DFT results

Task: estimate the HSE06 result for a (100) film of HfRhPtIn (approximately 8 Å thick, with Tl on the outermost In sites).
Answer: calculated band-gap energy 0.00 eV

Task: estimate the PBEsol result for the (100) surface of Mn2Pt5Zn (Pbam) (5.4 Å film).
Answer: calculated band-gap energy 0.00 eV

Q: What does HSE06 give for a (10-10) film of Y3PtIn3Sn2 (with a thickness of about 13 Å, orientation given in the ordered crystal's own axes)?
A: The calculated band-gap energy is 0.00 eV.

Task: estimate the HSE06 result for the (001) surface of Pd2Au5Ag2 (C2/m) (8.1 Å film).
Answer: calculated band-gap energy 0.00 eV